Calculated properties

Task: estimate the DFT-r2SCAN result for InNi$_{9}$Sb$_{2}$ (space group P4/mmm).
Answer: avg. Bader vol. (Ni) 11.6 Å3, avg. Bader vol. (In) 14.2 Å3 and avg. Bader vol. (Sb) 16.0 Å3

Task: estimate the DFT-r2SCAN result for PaAg$_{4}$F$_{10}$ (space group I4/m).
Answer: avg. Bader vol. (Ag) 18.0 Å3, avg. Bader vol. (Pa) 14.8 Å3 and avg. Bader vol. (F) 13.3 Å3

Task: estimate the r²SCAN+rVV10 result for C$_{6}$H$_{18}$HgMnN$_{4}$Sb$_{2}$Se$_{5}$ (space group P$\bar{1}$).
Answer: avg. Bader vol. (Se) 34.9 Å3

Task: estimate the DFT-r2SCAN result for Ga$_{6}$Y (space group P4/nbm).
Answer: avg. Bader vol. (Y) 16.8 Å3 and avg. Bader vol. (Ga) 19.2 Å3